Simulation summary

According to GGA-PBE, HfTiO4 (Cm) has a total energy minus that of the C2/m configuration in which 25% of pairs are unlike of -8.577 meV per atom.
At the PET-OMat-S (machine-learned potential) level, cubic tungstia (ε_biax = -1.5% in the (001) plane) shows a min. optical phonon freq. at Γ (imag. as negative) of -130.4 cm⁻¹.
At the SevenNet-l3i5 (machine-learned potential) level, Nb1 O6 Pb2 Zr1 (Fm-3m) shows a formation energy from the elements of -2.15 eV atom⁻¹.
At the GW (G₀W₀@PBE) level, marcasite-type osmium diphosphide (uniaxial [010] strain of +1.6%, laterally clamped) shows a calculated E_gap of 0.98 eV. In experiments on unstrained OsP2 (C18, Pnnm), the band gap is 1.2 eV.
At the Stillinger-Weber (force field) level, a freestanding sheet of ordered WS1.5Se0.5 (uniaxial Δa/a0 = -1.5%, with a the shortest lattice vector) shows a ΔE vs. the undeformed cell of 2.545 meV per atom and a uniaxial membrane stress (negative in compression) of -1.884 N/m.
According to optB88-vdW, lithium aluminum disulfide (R-3m) has a me* of 0.50 m0.
At the GGA-PBE level, SnGeSe2 (R-3m) (-3% biaxial strain in the (11-20) plane) shows an atomic volume of 24.1 Å3/atom.
At the EAM (force field) level, Ta1 Ti1 W2 (Cmm2) shows an atomic volume of 16.8 Å3/atom.